DFT results

Q: What does HSE06 give for Eu substituting for Ba in BaPtGaSn2 in I4mm (1 in 5)?
A: The N(E) within ~0.4 eV of EF is 0.293 states/eV per atom, the spin polarization near EF is -0.18 %, the total magnetic moment per cell is 7.006 μ_B and the highest spin magnetic moment among all atomic sites is 7.002 μ_B.

Q: What does rVV10 give for Hf3Te2 in I4/mmm, no. 139?
A: The average volume per atom is 26 Å³/atom.